Computed values

When VGe in P213 is calculated with BEEF-vdW, the DOS within ~0.2 eV of EF is 0.572 states/eV per atom.

We ran PBEsol on Zr2W in C2/m and found that its DOS within ~0.2 eV of EF is 1.254 states/eV per atom.

When antiperovskite Co3InN (in the unit cell of Co3PdN) is calculated with LDA, the DOS within ~0.2 eV of EF is 0.796 states/eV per atom, the spin polarization near the Fermi level is -26.37 % and the maximum site-projected spin moment is 0.741 μB.

We ran optB88-vdW on NbWSSe3 in P3m1, #156 (at 4 gigapascals) and found that its DOS within ~0.2 eV of EF is 0.475 states/eV per atom.

When CoCu2 in C2/m, #12 (in the unit cell of IrCu2) is calculated with r2SCAN, the DOS within ~0.2 eV of EF is 0.625 states/eV per atom, the spin polarization near the Fermi level is -53.09 % and the maximum site-projected spin moment is 2.000 μB.

We ran PBEsol on SrAu2As2 in I4/mmm (on the lattice of SrPd2As2) and found that its DOS within ~0.2 eV of EF is 0.382 states/eV per atom.

We ran HISS on La2InCd in P4/mmm, #123 and found that its DOS within ~0.2 eV of EF is 0.723 states/eV per atom and its ⟨vF⟩ is 2.956 10⁵ m/s.

We ran optB88-vdW on fluorite-type PtSn2 ((111) in-plane biaxial strain of -1%) and found that its DOS within ~0.2 eV of EF is 0.392 states/eV per atom, its ⟨vF⟩ is 8.527 10⁵ m/s, its strain energy is 1.601 meV per atom and its mean in-plane stress (negative in compression) is -1.027 GPa.